Computed values

With PBE0@PBE, we obtain for AlInGa2P4 (space group #121) a computed electronic band gap of 2.94 eV.
Calculations on the (0 1 0) surface of TiSnO4 (space group #65) (10.1 Å thick film) with HSE yield a computed electronic band gap of 3.03 eV.